Calculated properties

| Formula | Symmetry | Case | observed | Theory | Remark | Result |
|---|---|---|---|---|---|---|
| ordered AgO4I0.5Br0.5 | No. 82 | Cd_Ag (site 1 of 2), x_Cd = 25% | - | DFT (PBEsol) | - | lattice constant a 5.143 Å; lattice constant c 12.19 Å; mean distance from the doped site to its 8 nearest neighbours 2.503 Å; change in volume per atom -0.592 % |
| zinc-blende Si0.5Ge0.5 | - | - | - | r2SCANh | - | computed smallest direct gap 2.256 eV |
| Si3Ge2Sn(100) | No. 44 | H-capped slab of thickness 6.1 Å | - | DFT (PBE) | - | surface energy relative to the bulk and H2 molecules 0.223 J/m² |
| stishovite (SiO2) | - | (001) face, slab thickness = 12.1 Å | SiO2 (amorphous): ionisation energy 9.4 eV | DFT (PBE) | - | ionization energy 6.71 eV |
| Hf2Ta2TiSe10 | No. 156 | V_Se^{×} (site 4 of 10), supercell size: 45 atoms | - | PBE+D3(BJ) | - | density of states within about 0.4 eV of the Fermi level 0.434 states/eV per atom |
| WTiO4 | I-4m2 | (100) surface, 3.9 Å film | - | WC | doubtful: it includes the strain energy of another functional's geometry | surface energy 1.00 J/m² |
| CrMoB4 | No. 71 | - | - | RPBE | doubtful: it includes the strain energy of another functional's geometry | energy of mixing from MoB2 and CrB2 in the P6/mmm structure -0.313 meV/atom |
| HfMoS2Te2 | No. 156 | - | - | PBE+D3(BJ) | - | density of states within about 0.4 eV of the Fermi level 0.424 states/eV per atom |